Computed values

Compound & Symmetry & Case & Method & Remark & Result \\
\hline
aluminum boride (Al$_{2}$B) & P$\bar{3}$m1 & - & rVV10 & - & lowest optical phonon frequency at Γ (imaginary shown as negative) 254.1 cm^-1 \\
PdNiAs & P-62m & - & MACE-MPA-0 (machine-learned potential) & - & lowest optical phonon frequency at Γ (imaginary shown as negative) 67.68 cm^-1 \\
InAl2N3 & P3m1 & +0.75% biaxial strain in the (10-10) plane & r²SCAN & - & lowest optical phonon frequency at Γ (imaginary shown as negative) 62.60 cm^-1; relative permittivity ε$_{r}$ (electronic contribution, averaged over directions) 5.177; n$_{∞}$ (orientational average) 2.275 \\
rubidium copper telluride (RbCuTe) & P$\bar{6}$m2 & - & PET-OMat-S (machine-learned potential) & - & lowest optical phonon frequency at Γ (imaginary shown as negative) 64.62 cm^-1 \\
Mn-Fe-Ni compound Mn$_{2}$FeNi & Pmm2 & at p = 6 GPa & SG4 & - & lowest optical phonon frequency at Γ (imaginary shown as negative) 152.4 cm^-1 \\
Ti-Nb-Mo-Cu compound TiNbMoCu & F$\bar{4}$3m & - & SevenNet-l3i5 (machine-learned potential) & - & lowest optical phonon frequency at Γ (imaginary shown as negative) 126.6 cm^-1 \\
calcium nickel silicide (CaNi$_{2}$Si) & Pmmn & - & PET-OMat-S (machine-learned potential) & - & lowest optical phonon frequency at Γ (imaginary shown as negative) 101.0 cm^-1 \\
Ag-Cu-In compound Ag$_{3}$CuIn$_{2}$ & Pm & [001]–[010] shear strain: +2.25% & PBEsol & - & lowest optical phonon frequency at Γ (imaginary shown as negative) 60.31 cm^-1 \\
magnesium lanthanum copper phosphide (MgLaCuP$_{2}$) & P3m1 & - & r²SCAN & - & lowest optical phonon frequency at Γ (imaginary shown as negative) 95.73 cm^-1; relative permittivity ε$_{r}$ (electronic contribution, averaged over directions) 12.03; n$_{∞}$ (orientational average) 3.468 \\
Zn-Zr compound ZnZr$_{3}$ & P$\bar{6}$m2 & - & PBEsol & - & lowest optical phonon frequency at Γ (imaginary shown as negative) 54.38 cm^-1 \\
Y-Rh compound YRh & P6$_{3}$/mmc & - & optPBE-vdW & - & lowest optical phonon frequency at Γ (imaginary shown as negative) 115.6 cm^-1 \\
NaAgHgSiTe4 & I-4 & - & r²SCAN & - & lowest optical phonon frequency at Γ (imaginary shown as negative) 11.83 cm^-1 \\
Cd$_{3}$STe$_{3}$Zn & R3m & biaxially strained by +1.5% in the (11$\bar{2}$0) plane & Stillinger-Weber (force field) & - & lowest optical phonon frequency at Γ (imaginary shown as negative) 38.25 cm^-1 \\
In-Sc-Hf compound InSc$_{2}$Hf & P4/mmm & - & PET-MAD-S 1.6 (machine-learned potential) & doubtful: it relaxed to a cell whose proportions differ from the given one's by over 8% & lowest optical phonon frequency at Γ (imaginary shown as negative) 80.76 cm^-1 \\
Yb-Hg-Sn compound YbHgSn & P6$_{3}$mc & biaxially strained by -1% in the (0001) plane & PBEsol & - & lowest optical phonon frequency at Γ (imaginary shown as negative) 56.16 cm^-1 \\
cadmium cyanamide & R$\bar{3}$m & [0001]–[11$\bar{2}$0] shear strain: +3% & PET-OMat-S (machine-learned potential) & - & lowest optical phonon frequency at Γ (imaginary shown as negative) 169.8 cm^-1 \\
ZnSe & Fm-3m & +3% biaxial strain in the (001) plane & HSE03 & - & lowest optical phonon frequency at Γ (imaginary shown as negative) -89.52 cm^-1 \\
titanium aluminum hydride (TiAlH$_{6}$) & R$\bar{3}$ & - & PBEsol & - & lowest optical phonon frequency at Γ (imaginary shown as negative) -552.3 cm^-1 \\
AsCaMoO$_{6}$ & P312 & same cell size and shape as BaMoAsO$_{6}$ & PET-OMat-S (machine-learned potential) & - & lowest optical phonon frequency at Γ (imaginary shown as negative) 25.83 cm^-1 \\
cesium cadmium antimonide (CsCdSb) & P6$_{3}$/mmc & - & PBEsol & - & lowest optical phonon frequency at Γ (imaginary shown as negative) 31.47 cm^-1 \\
magnesium nickel nitride (Mg$_{2}$NiN$_{2}$) & C2/m & - & PBEsol & - & lowest optical phonon frequency at Γ (imaginary shown as negative) 138.4 cm^-1 \\
ordered Hf$_{0.5}$Zr$_{0.5}$Ag & P4mm & - & MACE-MPA-0 (machine-learned potential) & doubtful: it relaxed to a cell whose proportions differ from the given one's by over 8% & lowest optical phonon frequency at Γ (imaginary shown as negative) 109.5 cm^-1 \\
LiCu3 & Pm-3m & - & SevenNet-0 (machine-learned potential) & - & lowest optical phonon frequency at Γ (imaginary shown as negative) 170.2 cm^-1 \\
Sc$_{2}$Se$_{2}$Te & R3m & - & rVV10 & - & lowest optical phonon frequency at Γ (imaginary shown as negative) 55.94 cm^-1 \\
L10 NiFe & P4/mmm & +3% uniaxial strain along [100] & HSE06 & - & lowest optical phonon frequency at Γ (imaginary shown as negative) 216.6 cm^-1 \\
indium hafnium nitride (In$_{2}$HfN$_{2}$) & R$\bar{3}$m & - & rVV10 & - & lowest optical phonon frequency at Γ (imaginary shown as negative) 23.17 cm^-1 \\
NaCl-type chromium monocarbide & - & biaxially strained by +1.6% in the (110) plane & r²SCAN & - & lowest optical phonon frequency at Γ (imaginary shown as negative) 382.1 cm^-1 \\
Zr-Rh-Cu compound Zr$_{4}$RhCu & Cmmm & same cell size and shape as Ti$_{4}$RhCu & PBEsol & - & lowest optical phonon frequency at Γ (imaginary shown as negative) 69.79 cm^-1 \\
yttrium gallium nitride (YGa$_{4}$N$_{5}$) & I4/m & - & r²SCAN & - & lowest optical phonon frequency at Γ (imaginary shown as negative) -266.8 cm^-1; relative permittivity ε$_{r}$ (electronic contribution, averaged over directions) 8.146; n$_{∞}$ (orientational average) 2.854; optical anisotropy Δn (n$_{e}$ − n$_{o}$) -0.023 \\
sodium indium zirconium fluoride (NaInZrF$_{6}$) & P312 & same cell size and shape as NaInTiF$_{6}$ & r²SCAN & - & lowest optical phonon frequency at Γ (imaginary shown as negative) 13.38 cm^-1; relative permittivity ε$_{r}$ (electronic contribution, averaged over directions) 2.491; n$_{∞}$ (orientational average) 1.578; optical anisotropy Δn (n$_{e}$ − n$_{o}$) 0.030 \\
barium calcium niobium oxide (Ba$_{2}$CaNbO$_{6}$) & C2/m & uniaxial strain ∥ [100]: -3% & r²SCAN & - & lowest optical phonon frequency at Γ (imaginary shown as negative) 28.55 cm^-1 \\
tantalum tungsten molybdenum nitride (TaWMo$_{2}$N$_{4}$) & P$\bar{3}$m1 & - & SevenNet-0 (machine-learned potential) & - & lowest optical phonon frequency at Γ (imaginary shown as negative) 47.77 cm^-1 \\